DFT results

Formula & Space group & System & Method & Remark & Result \\
\hline
Ta5MoPt10 & Immm & - & PET-OMAD-S (machine-learned potential) & - & formation energy from the elements -0.61 eV/atom \\
SrLaAs$_2$O$_8$ & I-4 & point defect Si$_{As}$ (site 1 of 2), 1/4 substitution & SCAN & doubtful: it includes the strain energy of another functional's geometry & ΔE$_{sub}$ -2.25 eV \\
La2Rh3Al & R-3m & neutral Rh-on-La antisite, 24-atom cell & optB88-vdW & - & mean density of states in a window of roughly ±0.4 eV centred on E$_F$ 0.518 states/eV per atom \\
Mg$_3$Hf$_2$ & R-3m & neutral point defect V$_{Hf}$, 35-atom supercell & MVS & - & mean density of states in a window of roughly ±0.4 eV centred on E$_F$ 0.490 states/eV per atom \\
Mg$_3$Au$_2$Ag$_2$(0001) & R-3m & 13.4 Å thick & r2SCAN & - & E$_{surf}$ 0.96 J m-2 \\
NiV2S4 & C2/m & (001) surface, 10.4 Å film & r2SCAN & - & E$_{surf}$ 1.61 J m-2 \\
Y$_3$Mn$_2$Ni$_7$ & C2/m & - & PBEsol & - & a 8.641 Å; b-axis length 4.987 Å; unit-cell parameter c 8.489 Å \\
YCo2SiP & I4mm & - & r2SCAN & - & mean density of states in a window of roughly ±0.4 eV centred on E$_F$ 0.522 states/eV per atom; spin polarisation in the vicinity of the Fermi level 24.28 %; maximum local spin moment 0.584 Bohr magnetons \\